DFT results

The band of the O-H stretch of OH bonded to Si (8 modes per cell) at the reacting site before the step O-H* + HfCl4 → O-HfCl3* + HCl on Si(111), with one OH on each top Si atom (1.2 nm² cell) was studied in r2SCAN+rVV10 (remark: an idealized termination), where its mean harmonic wavenumber weighted by IR intensity equals 3768 cm⁻¹, its Morse-estimated fundamental ν_01 equals 3579 cm⁻¹ and its ν̃_harm with H replaced by ²H equals 2743 cm⁻¹.
Within r2SCAN+rVV10, the band of the Hf-N stretch of NH bonded to Hf and N (mixed with the rock of NH2 bonded to Hf and Si; one mode per cell) at the reacting site after the step N-HfCl3* + N2H4 → N-HfCl2(NHNH2)* + HCl (earlier: HfCl4 binds at N-H and loses Cl as HCl) on (0001) face of beta-Si3N4 carrying 6.0 NH2 sites and 6.0 NH sites per nm² (1.5 nm² cell) (remark: such values missed their lab check in r2SCAN+rVV10; the product may have lower forms; less sure, as it couples to atoms that were held) is found to have a wave number (harmonic) of 473 cm⁻¹.
The band of the up-and-down vibration of H bonded to three Mo (mixed with the in-plane vibration of H bonded to three Mo; one mode per cell) at the reacting site after the step OH* → O* + H* (earlier: OH is adsorbed alone) on bare Mo(110) (1.1 nm² cell) was studied in GGA-PBEsol (remark: such values missed their lab check in r2SCAN+rVV10; the product may have lower forms), where its wave number (harmonic) equals 1178 cm⁻¹.
Within r2SCAN+rVV10, the band of the C-H stretch of CH2 bonded to C and two Ru (the lower in wavenumber of 2 such; one mode per cell) at the reacting site after the step ZnEt2 → ZnEt* + Et* on Ru(0001), with a quarter layer of O in hcp hollows (2×2) (1.0 nm² cell) (remark: such values missed their lab check in r2SCAN+rVV10; the product may have lower forms) is found to have a wave number (harmonic) of 2769 cm⁻¹, a Morse-estimated fundamental ν_01 of 2634 cm⁻¹ and a ν̃_harm with H replaced by ²H of 2025 cm⁻¹.
Mg on Si's site next to Si on C's site in 4H-SiC (space group P63mc) (4H polytype, charge +4, Cs symmetry, local vibrational mode: the highest of 2 found about its light atoms, mostly of atoms other than the defect's Si, in a phonon gap) was studied in r²SCAN (remark: its lab check passed, but had no case like this; further local modes may be missing), where its wave number within the harmonic approximation equals 668 cm⁻¹ and its harmonic vibrational frequency with carbon-13 substituted for carbon-12 at a neighbouring site 1.97 Å from the defect's silicon atom equals 656 cm⁻¹.
The band of the rock of NH2 bonded to Si (mixed with the motion of the slab's own bonds; Si-N stretch of NH2 bonded to Si; 4 modes per cell) at the reacting site after the step N-H* + HfCl4 → N-HfCl3* + HCl on low-cristobalite SiO2(101) (NH2 coverage: 4.9 nm⁻²) (1.6 nm² cell) was studied in HSE06-D3(BJ) (remark: such values missed their lab check in r2SCAN+rVV10; one of several forms of this termination; the product may have lower forms), where its mean harmonic wavenumber weighted by IR intensity equals 906 cm⁻¹.
Within PBEsol at r2SCAN's lattice, a pair made of a P vacancy and an interstitial H atom in 3C-GaP (charge 0, C2v symmetry, local vibrational mode: the 2nd highest of 3, a bend or wag of H across its bonds to Ga and Ga) (remark: the cell may be too small; may depend on the cell's size and k-points) is found to have a wave number within the harmonic approximation of 710 cm⁻¹.
Within r2SCAN+rVV10, a gain peak (mostly the O-H stretch of hydrogen-bonded OH bonded to two Hf; the higher in wavenumber of 2 such) in the infrared difference spectrum (after less before, reacting groups only, field normal to the surface, 20 cm-1 line width) of the step O-H* + Si2Cl6 → O-Si(SiCl3)Cl2* + HCl (SiCl3 = trichlorosilyl) on (-111) facet of monoclinic HfO2 hydroxylated to 2.3 terminal and 2.3 bridging OH sites per nm² (1.3 nm² cell) (remark: such values missed their lab check in r2SCAN+rVV10; the product may have lower forms) is found to have a wave number (harmonic) of 3480 cm⁻¹.
The band of the Ge-H stretch of GeH bonded to three Ge (5 modes per cell) at the reacting site before the step Ge-H* + SiMe3(NMe2) → Ge-SiMe3* + HNMe2 on Ge(111) with a full monolayer of H in on-top sites (1.2 nm² cell) was studied in GGA-PBEsol, where its mean harmonic wavenumber weighted by IR intensity equals 1991 cm⁻¹.
Within HSE06 at r2SCAN's lattice, a pair made of an Al dopant on a Zn site and a Cu dopant on a Zn site in B4 ZnO (charge 0, C1 symmetry, local vibrational mode: the highest of 7, mainly a stretch of O-Al) (remark: its lab check passed, but had no case like this; the structure may be metastable in r2SCAN) is found to have a wave number within the harmonic approximation of 769 cm⁻¹.
B on Ga's site next to interstitial Be in wurtzite GaN (space group P63mc) (charge 0, C1 but nearly Cs symmetry, local vibrational mode: the 9th highest of 13, in a phonon gap) was studied in r²SCAN (remark: its lab check passed, but had no case like this), where its wave number within the harmonic approximation equals 471 cm⁻¹ and its mode wavenumber in the harmonic approximation (defect B as B-10 rather than B-11) equals 478 cm⁻¹.
B on Si's site next to P on Si's site in Si2N2O (space group Cmc21) (charge 0, C1 symmetry, local vibrational mode: the 2nd highest of 2, mostly of atoms other than the defect's P and B, in a phonon gap) was studied in RPBE at r2SCAN's lattice (remark: its lab check passed, but had no case like this), where its wave number within the harmonic approximation equals 853 cm⁻¹.
A Si dopant on a Hf site in HfZrO4 (space group Pc, No. 7) (polar orthorhombic phase, Hf and Zr in alternate (001) planes, charge -1, C1 symmetry, local vibrational mode: the only one, mainly a stretch of O-Si) was studied in RPBE at r2SCAN's lattice (remark: its lab check passed, but had no case like this), where its wave number within the harmonic approximation equals 784 cm⁻¹.
Within rev-vdW-DF2, the band of the symmetric Ir-O stretch of O bonded to three Ir (one mode per cell) at the reacting site after the step MoO2Cl2 → MoOCl2* + O* on bare Ir(111) (1.0 nm² cell) (remark: such values missed their lab check in r2SCAN+rVV10; the product may have lower forms) is found to have a wave number (harmonic) of 518 cm⁻¹.
An O dopant on a Sb site in cubic GaSb (charge +1, C3v symmetry, local vibrational mode: the 2nd highest of 3) was studied in r²SCAN, where its wave number within the harmonic approximation equals 265 cm⁻¹, its harmonic frequency calculated in the 64-atom host supercell with one k-point equals 267 cm⁻¹ and its harmonic LVM frequency with the defect's ¹⁶O replaced by ¹⁸O equals 256 cm⁻¹.
Within PBEsol at r2SCAN's lattice, a pair made of an O dopant on an As site and a Si dopant on an As site in zinc-blende GaAs (space group F-43m, No. 216) (charge 0, Cs symmetry, local vibrational mode: the 2nd highest of 6) is found to have a harmonic frequency calculated in the 64-atom host supercell with one k-point of 385 cm⁻¹.